Relaxed structures from a DFT study of the reaction SiCl4* → SiCl3* + Cl* on Si-terminated TaSi2(10-12) precovered with 3.9 N(CH3)2 per nm²

They can include metastable forms and reference structures, such as a clean host or a free molecule. Learned potentials proposed many of the starting structures, and made any amorphous part.

A slab (C12H36N6Si60Ta27), relaxed in rev-vdW-DF2 with the first 45 atoms held:
141
Lattice="14.3049 0 0 -4.6427 10.6756 0 0 0 27.5" pbc="T T F"
Si 10.787 1.638 6
Si 6.519 2.264 6.038
Si -0.298 5.197 6
Si 9.74 5.822 6.038
Si 2.923 8.755 6
Si -1.344 9.381 6.038
Si 13.721 0.529 6.488
Si 2.636 4.087 6.488
Si 5.857 7.646 6.488
Ta 8.317 0.564 6.88
Si 4.068 1.101 6.86
Ta 11.538 4.123 6.88
Si 7.289 4.66 6.86
Ta 0.454 7.681 6.88
Si 10.509 8.218 6.86
Ta 0.257 3.004 7.31
Ta 3.478 6.563 7.31
Ta 6.698 10.121 7.31
Ta 1.67 0.107 7.74
Ta 4.891 3.665 7.74
Ta 8.112 7.224 7.74
Si 9.069 3.049 7.759
Si -2.015 6.607 7.759
Si 1.205 10.166 7.759
Si 12.182 1.921 8.132
Si 1.098 5.48 8.132
Si 4.319 9.038 8.132
Si 6.761 2.045 8.581
Si 2.493 2.671 8.62
Si 9.981 5.604 8.581
Si 5.714 6.229 8.62
Si -1.103 9.162 8.581
Si 8.935 9.788 8.62
Si 9.695 0.936 9.069
Si -1.389 4.494 9.069
Si 1.831 8.053 9.069
Si 0.042 1.508 9.442
Si 3.263 5.067 9.442
Si 6.483 8.625 9.442
Ta 4.291 0.971 9.461
Ta 7.512 4.53 9.461
Ta 10.733 8.088 9.461
Ta 10.536 3.411 9.891
Ta -0.548 6.97 9.891
Ta 2.672 10.528 9.891
Ta 11.942 0.516 10.289
Si 5.061 3.455 10.299
Ta 0.859 4.075 10.285
Si 8.263 6.997 10.284
Ta 4.083 7.639 10.287
Si -2.812 10.575 10.296
Si 8.174 2.303 10.719
Si 11.405 5.866 10.705
Si 0.32 9.426 10.704
Si 12.772 3.057 11.122
Si 1.68 6.619 11.134
Si 5.922 6.032 11.221
Si 4.914 10.183 11.185
Si 2.69 2.506 11.288
Si 9.111 9.61 11.281
Si 5.705 1.344 11.745
Si 8.879 4.913 11.729
Si -2.194 8.474 11.736
Ta 0.314 1.43 11.976
Ta 3.532 4.988 11.971
Ta 6.744 8.512 11.995
Si 10.353 1.911 12.181
Si -0.722 5.473 12.184
Si 2.483 9.025 12.177
Ta 3.302 0.252 12.34
Ta 9.735 7.355 12.326
Ta 6.532 3.811 12.356
Si 12.151 0.3 12.923
Ta 7.958 0.792 12.893
Si 1.118 3.887 12.916
Ta 11.13 4.415 12.869
Si 4.316 7.467 12.877
Ta 0.044 7.966 12.871
Si 7.329 6.242 13.184
Si 4.133 2.764 13.312
Si -3.808 9.897 13.306
Si 12.917 2.7 13.5
Si 1.884 6.298 13.524
Si 8.759 3.192 13.585
Si -2.349 6.778 13.579
Si 0.867 10.364 13.582
Si 5.097 9.675 13.833
N 9.896 3.965 14.837
N -1.152 7.444 14.841
N 6.703 0.261 14.873
N 3.832 2.963 15.032
N 9.972 9.885 14.991
H 4.797 4.833 15.109
H -0.46 5.438 15.103
H 8.897 5.824 15.081
H 9.695 7.812 15.14
H 2.604 8.882 15.136
H 0.533 1.285 15.224
H 10.784 2.069 15.17
H 6.17 2.292 15.214
H 5.59 7.103 15.188
H -1.897 9.409 15.173
H 2.848 1.132 15.305
N 5.509 9.192 15.488
C 9.368 8.739 15.637
H 8.262 8.774 15.583
C 0.096 0.425 15.747
C 10.494 2.959 15.739
C 4.163 4.189 15.735
C 9.41 5.067 15.686
C -0.648 6.342 15.696
C -1.493 8.566 15.738
C 2.395 9.778 15.736
C 6.476 1.406 15.775
H 13.317 0.635 15.88
C 3.058 2.063 15.853
H 3.248 4.761 16.006
C 5.59 7.841 16.003
H 2.093 2.524 16.144
H 10.052 0.495 16.173
H 11.394 3.38 16.22
H 10.267 5.54 16.198
H 0.293 6.656 16.178
H 7.42 1.628 16.302
H -0.579 8.894 16.261
H 3.274 10.018 16.346
H 8.7 4.687 16.445
H 1.548 9.56 16.414
H 5.704 1.162 16.529
H 9.767 2.674 16.524
H -1.392 6.102 16.48
H -2.235 8.249 16.494
C 5.704 10.178 16.531
H 6.519 7.689 16.59
H 4.707 3.962 16.675
H 4.733 7.616 16.674
H 9.668 8.686 16.703
H 0.551 0.347 16.755
H 3.595 1.811 16.79
H 6.761 10.224 16.863
H 5.095 9.944 17.428
